| compound | symmetry | system | theory | remark | result |
|---|---|---|---|---|---|
| AuAsO4 | C2/c | - | r2SCAN meta-GGA | - | vibrational Helmholtz free energy at 50 K 74 meV/atom; vibrational Helmholtz free energy at 100 K 72 meV/atom; vibrational Helmholtz free energy at 200 K 61 meV/atom; vibrational Helmholtz free energy at 298 K 43 meV/atom; vibrational Helmholtz free energy at 600 K -45 meV/atom; vibrational Helmholtz free energy at 1000 K -216 meV/atom |
| ZnGaAlSe₄ | I4̄ | calculated at 600 K | r2SCAN meta-GGA | - | phonon frequency below which 50% of the heat is carried for a grain size of 100 nm 49 cm^-1; phonon frequency below which 90% of the heat is carried for a grain size of 100 nm 95 cm^-1 |
| YAuS2 | P63/mmc | - | r2SCAN and r2SCAN+rVV10 | has imaginary modes | static dielectric constant 9.6 |
| La2MnZnAs2O2 | P-4m2 | - | r2SCAN meta-GGA | - | square root of the c-axis mean-square displacement (MSD) of La at 298 K 0.085 Å; 298 K rms displacement ⟨u_⊥c²⟩^(1/2) of lanthanum atoms 0.074 Å; square root of the c-axis mean-square displacement (MSD) of Mn at 298 K 0.096 Å; 298 K rms displacement ⟨u_⊥c²⟩^(1/2) of manganese atoms 0.091 Å; square root of the c-axis mean-square displacement (MSD) of Zn at 298 K 0.113 Å; 298 K rms displacement ⟨u_⊥c²⟩^(1/2) of zinc atoms 0.094 Å |